When H3PO4-assisted hydrolysis of the Si–O bond at SiF2-O in ring SiF2O(SiH2O), a cluster model of strained SiO2, in aqueous solution (3 further explicit waters, etchant at 1 mol/L, associative path) is calculated with ωB97M-V/C-PCM//B3LYP-D4 (remark: this method missed its lab check), the free energy of the pre-reaction complex with respect to the isolated reactants at 25 °C is 29.3 kJ mol⁻¹, the ΔG(INT) vs. separated reactants (adduct, 25 °C) is -25.8 kJ mol⁻¹ and the free energy of the product complex with respect to the isolated reactants at 25 °C is -106.9 kJ mol⁻¹. We ran r²SCAN+rVV10 on the reaction Sn-O + NH3 → Sn-NH2 + H-O of one molecule with one Sn-O bond in amorphous ZnSnO3 (at the bond with the lowest transition state found) (remark: barely checked against measurements; a learned potential made the glass; probably about 0.2 eV too low, to judge by coupled cluster on molecules; the search is unsure in glasses with a metal; the attacked bond doesn't fully break; a higher saddle may lie on the way) and found that its activation energy relative to the molecule's lowest-energy state next to the bond is 0.54 eV. When the (Cu_i–Zn_Al) defect complex in corundum (Al2O3) (charge +1, spin 1/2, about C1 symmetry, nucleus: Zn with 6 O at 1.93 to 2.13 Å and 1 Cu at 2.18 Å, part of the defect, 2.18 Å from the atom with the most spin) is calculated with DD-PBE0 on HSE06 geometries (remark: the isotropic part lacks core polarization), the isotropic hyperfine coupling constant of ⁶⁷Zn is -6.21 MHz and the ⁶⁷Zn anisotropic hyperfine constant b (A∥ = a + 2b) is 0.05 MHz. When the O atom (of those within 4 Å) whose 1s level changes most at an O vacancy (charge +2) in amorphous In-Ga oxide (In:Ga = 3:1) is calculated with LAK ΔSCF on r²SCAN geometries (remark: not checked against measurements; a learned potential made the glass; without the cell's charged background, about 0.2 eV higher per unit of positive charge; some sites aren't minima in HSE06; some sites include a lasting rearrangement of the glass), the mean O 1s core-level binding-energy shift over 35 sites (relative to the O mean in the defect-free film) is 0.41 eV, the O 1s core-level binding energy shift relative to the O average in the defect-free film (minimum over 35 sites) is -0.54 eV, the O 1s chemical shift with respect to the average O 1s binding energy in the defect-free film, highest of 35 sites is 1.13 eV, the O 1s core-level shift (CLS) from the mean O 1s binding energy of the defect-free film, averaged over the 7 sites with 2 In and 1 Ga nearest neighbours is 0.29 eV, the O 1s core-level shift (CLS) from the mean O 1s binding energy of the defect-free film, averaged over the 6 sites with 2 In and 2 Ga nearest neighbours is 0.81 eV and the O 1s XPS binding-energy shift from the element's average in the defect-free film (mean over the 6 sites 3-fold coordinated by In) is -0.11 eV. When the (H_i–Cl_O) defect complex in monoclinic ZrO2 (charge -1, spin 1/2, on the O site with 3 Zr at a mean 2.09 Å, about C1 symmetry, nucleus: Zr with 6 O at 2.04 to 2.38 Å, 1 H at 2.11 Å and 1 Cl at 2.73 Å, 3.56 Å from the atom with the most spin) is calculated with DD-PBE0 on HSE06 geometries, the Voronoi atomic spin population ρ is 0.022 electrons. We ran r²SCAN with a full core hole on an O atom (neighbours Ga at 1.80 Å (which has 4 O), In at 2.09 Å (5 O), In at 2.15 Å (5 O); 3.24 Å from the defect) at an O vacancy (charge +2; the missing O was bonded to 2 Ga and 1 Zn; nearest metals Ga at 1.7 Å, Ga at 2.3 Å, Zn at 2.5 Å, Ga at 3.4 Å and Zn at 3.7 Å) in amorphous indium gallium zinc oxide with an atomic ratio of In:Ga:Zn = 2:3:1 (remark: such values missed their lab check; a learned potential made the glass; includes a lasting rearrangement of the glass) and found that its O K-edge XAS onset shift vs. the same atom in the defect-free structure is -1.03 eV and its E_centroid(with defect) − E_centroid(without defect) for the same atom's O K-edge absorption is -0.05 eV. We ran r²SCAN+rVV10 on the reaction Si-H + CH3OH → Si-OCH3 + H2 of one molecule with one Si-H bond in amorphous hydrogenated silicon carbide (a-SiC:H) containing 42 at.% hydrogen (Si40C44H60 model) (at one 1.48 Å bond picked as typical, with the attacked Si bonded to 1 H and 3 C, and the leaving H to 1 Si, in the product) (remark: the glass is a bond-switching model) and found that its distance of the molecule's oxygen atom from the attacked silicon atom is 1.67 Å. When the reaction SiCl* + H* → HCl* + Si* on Ni/Si-terminated NiSi(010) (axes b < a < c) is calculated with rev-vdW-DF2 (remark: not checked against measurements), the reaction energy E_rxn, non-interacting separate adsorbates is 1.57 eV. When Mg on Hf's site near the interface of amorphous HfO2 on amorphous SiO2 (0.2 Å into the amorphous SiO2 from interface 2, at a site bonded to 7 O, Fermi level at the VBM of amorphous HfO2, against hcp Mg and hcp Hf) is calculated with r²SCAN (remark: one site in one model; not converged with the cell's size; not checked against measurements), the E^f (q = -2) is 7.22 eV. We ran r²SCAN+rVV10//rev-vdW-DF2 on the reaction Al(Me-amd)(C2H5)2* → Al(Me-amd)(C2H5)* + C2H5* on Al-terminated NiAl(100) (Me-amd: N,N'-dimethylacetamidinate) (remark: this method puts whole depositions too far uphill; a bond is so stretched that an adsorbate may be little more than its pieces) and found that its reaction energy E_rxn, non-interacting separate adsorbates is -0.52 eV. When the band of the antisymmetric Si-N stretch of N bonded to Hf and two Si (one mode per cell) at the reacting site after the step N-H* + HfCl4 → N-HfCl3* + HCl on (0001) surface of β-Si3N4 bearing 6.0 NH2 and 6.0 NH per square nanometer (1.5 nm² cell) is calculated with rev-vdW-DF2 (remark: such values missed their lab check in r2SCAN+rVV10; the product may have lower forms), the wave number (harmonic) is 1014 cm⁻¹. When an adlayer of NH2 on Al/Cu-terminated η2-CuAl(001) (axes b < c < a) (1.23 nm² cell) is calculated with rev-vdW-DF2 (remark: not checked against measurements; the surface itself rearranges), the average formation energy per adsorbate with respect to NH3 and H2 gases, 4.1 adsorbates/nm² is -0.99 eV, the average formation energy per adsorbate with respect to NH3 and H2 gases, 5.7 adsorbates/nm² is -0.92 eV and the average formation energy per adsorbate with respect to NH3 and H2 gases, 8.1 adsorbates/nm² is -0.81 eV. We ran r²SCAN-D4//ωB97X-D3(BJ) on the gas-phase dissociative electron attachment e⁻ + Ni(vtms)(CO)3 → Ni(CO)3⁻ + SiMe3(vinyl) (vtms: vinyltrimethylsilane) (remark: not checked against measurements) and found that its thermochemical threshold E_th(0 K) is -0.48 eV. When an O atom (bonded to 1 In, 1 Ga and 2 Zn; 2.87 Å from the defect) at an O vacancy holding one H (charge +1; as H on metal; the missing O was bonded to 2 Ga and 2 Zn; nearest metals Zn at 1.7 Å, Ga at 1.9 Å, Ga at 2.3 Å, Zn at 2.4 Å and Ga at 3.4 Å) in amorphous indium gallium zinc oxide with an atomic ratio of In:Ga:Zn = 1:3:2 is calculated with r²SCAN (remark: such values missed their lab check; a learned potential made the glass), the ¹⁷O quadrupole coupling constant (C_Q) is -2.53 MHz and the asymmetry parameter η of the electric field gradient tensor is 0.79. We ran r²SCAN on an O atom (bonded to 4 In; 3.94 Å from the defect) at an O vacancy with one H 2.3 Å away (charge -1; as H on metal; the missing O was bonded to 1 In and 2 Zn; the metals nearest to the vacant site are Zn at 1.5 Å, Zn at 1.6 Å, In at 1.8 Å, In at 3.0 Å and In at 3.7 Å) in indium zinc oxide (amorphous, 5 In per 1 Zn) (remark: such values missed their lab check; a learned potential made the glass; it may ionize in a larger cell; metals trap two of the electrons, and in HSE06 such forms are almost never as stable as charge +1) and found that its ¹⁷O quadrupole coupling constant (C_Q) is 1.98 MHz and its asymmetry parameter η of the electric field gradient tensor is 0.71. When Pca2₁ Hf0.5Zr0.5O2 with Y on 6.25% and Ta on 6.25% of the cation sites (clamped to the polar phase's (001) plane at +2% biaxial strain, in its own lowest orientation, one quasi-random Hf14Zr14Y2Ta2O64 cell) is calculated with r²SCAN (remark: not checked against measurements), the total energy difference with respect to the Pca2_1 ferroelectric film is -11.7 meV per formula unit.